Ga<sub>6</sub>P<sub>2</sub>AsSb<sub>3</sub> (P1), neutral Ga monovacancy (V<sub>Ga</sub>) (site 6 of 6), 24-atom host supercell / DFT-HSE06 / calculated gap between filled and empty levels: 0.000 eV
wurtzite magnesium selenide, Sb atom occupying a Mg lattice site (Sb<sub>Mg</sub>), 1 out of 24 / DFT-r2SCAN / calculated gap between filled and empty levels: 0.994 eV
Cd3Hg3Zn2Se8 (Cmm2), Sb substituting for Se (next to 2 Cd, 1 Hg and 1 Zn), 1 in 16 / r²SCAN+SOC / calculated gap between filled and empty levels: 0.000 eV
Ge<sub>7</sub>C (Imm2), neutral Ge monovacancy (V<sub>Ge</sub>) (site 7 of 7), 32-atom host supercell / optPBE-vdW / calculated gap between filled and empty levels: 0.000 eV
KVS<sub>2</sub>O<sub>8</sub> (R-3) / LC-ωPBE / calculated gap between filled and empty levels: 9.333 eV / largest spin moment on one atom: 1.680 μB
Mg<sub>2</sub>SnZnO<sub>4</sub> (Pm), Li atom occupying a Mg lattice site (Li<sub>Mg</sub>) (site 2 of 2), Li doping level: 25% / r²SCAN+rVV10 / calculated gap between filled and empty levels: 0.000 eV
Ba<sub>2</sub>ZnBi<sub>2</sub> (Cmc2<sub>1</sub>), Sn atom occupying a Bi lattice site (Sn<sub>Bi</sub>) (8-fold site), 1 out of 12 / r²SCAN+D3(BJ) / calculated gap between filled and empty levels: 0.000 eV
Hg3S2Se (Cc), Sb substituting for Hg (site 1 of 3), 1 in 18 / optB88-vdW / calculated gap between filled and empty levels: 0.000 eV
NaBa<sub>4</sub>CuC<sub>2</sub>O<sub>10</sub> (I-42m), neutral O monovacancy (V<sub>O</sub>) (site 1 of 3), 36-atom host supercell / DFT-r2SCAN / calculated gap between filled and empty levels: 0.765 eV
Pb<sub>3</sub>Sn<sub>2</sub>S<sub>3</sub>Te<sub>2</sub> (Cm), neutral S monovacancy (V<sub>S</sub>) (site 2 of 3), 30-atom host supercell / DFT-r2SCAN / calculated gap between filled and empty levels: 0.000 eV
Ge<sub>7</sub>S<sub>2</sub>Se<sub>3</sub>Te<sub>2</sub> (Cm) / DFT-PBEsol / calculated gap between filled and empty levels: 0.115 eV
chalcopyrite CuBSe<sub>2</sub>, Pd atom occupying a Cu lattice site (Pd<sub>Cu</sub>), Pd doping level: 10% / DFT-HSE06 / calculated gap between filled and empty levels: 1.027 eV / net spin moment of the cell: 1 μB / largest spin moment on one atom: 0.528 μB
Ga<sub>2</sub>NP (R3m), Al atom occupying a Ga lattice site (Al<sub>Ga</sub>) (next to 4 N), 1 out of 16 / DFT-r2SCAN / calculated gap between filled and empty levels: 0.000 eV
MgPd<sub>3</sub>O<sub>6</sub> (Cmmm), Au atom occupying a Pd lattice site (Au<sub>Pd</sub>) (6-fold site), 1 out of 12 / optB88-vdW (remark: doubtful: the moment doesn't fit the electron count, so bands are partly filled on this k-mesh) / calculated gap between filled and empty levels: 0.000 eV
In<sub>2</sub>Al<sub>5</sub>P<sub>2</sub>As<sub>5</sub> (Cm), neutral As monovacancy (V<sub>As</sub>) (site 4 of 5), 42-atom host supercell / DFT-PBEsol / calculated gap between filled and empty levels: 0.000 eV
ScAl<sub>3</sub>C<sub>3</sub> (P6<sub>3</sub>/mmc), Ti atom occupying a Sc lattice site (Ti<sub>Sc</sub>), 1 out of 6 / DFT-r2SCAN / calculated gap between filled and empty levels: 0.000 eV